Nb2VW (Fm-3m, no. 225) by PET-OMat-S (machine-learned potential) => longitudinal wave velocity of the polycrystalline aggregate 4.604 km/s, polycrystalline transverse sound velocity 1.496 km/s, elastic-constant Debye temperature TD 198.7 K
Hg3STe2 (Imm2, no. 44), using the Cd3STe2 cell parameters by r2SCAN (remark: without LO-TO splitting) => highest-frequency Γ mode without LO–TO splitting 244 cm⁻¹